DFT results

1. Fe3Co (space group P2/m): BEEF-vdW E_f -0.05 eV per atom
2. Co4Pt5Cu (space group P4/mmm, no. 123): MACE-MPA-0 (machine-learned potential) E_f -0.10 eV per atom
3. Pt5S5O3 (space group Cm): r2SCAN E_f -0.35 eV per atom
4. CdMnTe2 (space group R3m, no. 160): PBEsol (remark: not the ground state) E_f -0.13 eV per atom
5. Fe12Si5 (space group R32, no. 155): LAK (remark: doubtful: it includes the strain energy of another functional's geometry) E_f -0.02 eV per atom
6. ZnIn3AsTe4 (space group P1, no. 1), P1 order with 44% unlike pairs: PBEsol E_f -0.28 eV per atom
7. SrPbMgH6 (space group P3m1, no. 156): HSE06 E_f -0.09 eV per atom
8. Hf2FeGe (space group Cmcm, no. 63): HSE06 (remark: doubtful: it includes the strain energy of another functional's geometry) E_f -0.38 eV per atom
9. Ta4CrFe3 (space group I4/mmm), I4/mmm order with 50% unlike pairs: MS1 (remark: doubtful: it includes the strain energy of another functional's geometry) E_f -0.18 eV per atom
10. Ni2CuSn (space group P4/mmm, no. 123): r2SCAN+rVV10 E_f -0.10 eV per atom
11. ordered Mg0.125Hg0.875S0.5Se0.5 (space group P3m1, no. 156): PET-OMat-S (machine-learned potential) E_f -0.30 eV per atom
12. NaUN4 (space group R-3m, no. 166): MS-PBEl E_f 0.65 eV per atom
13. Hf3ZrN4O2 (space group Amm2): HSE06 (remark: doubtful: it includes the strain energy of another functional's geometry) E_f -2.40 eV per atom
14. Rh5Ag3 (space group Pmm2): r2SCAN E_f 0.27 eV per atom
15. Sr2PdPtAu2Al4 (space group Amm2): r2SCAN E_f -0.81 eV per atom
16. Pb3Mg2S4Se (space group R3m): MACE-MPA-0+D3(BJ) (machine-learned potential) E_f -0.93 eV per atom
17. ZrTa3Si2C6 (space group P3m1, no. 156): BLYP (remark: doubtful: it includes the strain energy of another functional's geometry) E_f -0.17 eV per atom
18. V4NbGa3 (space group I4/mmm, no. 139): PBEsol E_f -0.12 eV per atom
19. Ti5Mo4Fe (space group P4/mmm, no. 123): MS-PBEl (remark: doubtful: it includes the strain energy of another functional's geometry) E_f -0.07 eV per atom
20. YAl2B5N8 (space group P3m1, no. 156): r2SCAN+D3(BJ)-ATM E_f -0.37 eV per atom
21. C10H10I2N2Pd (space group C2/m): mBEEF (remark: doubtful: it includes the strain energy of another functional's geometry) E_f -0.11 eV per atom
22. MnFe8Pt2Pd (space group Amm2, no. 38): PBEsol (remark: not the ground state) E_f 0.03 eV per atom
23. AuS (space group C2/m, no. 12): LDA (remark: doubtful: it relaxed to a cell whose proportions differ from the given one's by over 8%) E_f -0.06 eV per atom
24. CsCaSbCl6 (space group P312): r2SCAN E_f -1.87 eV per atom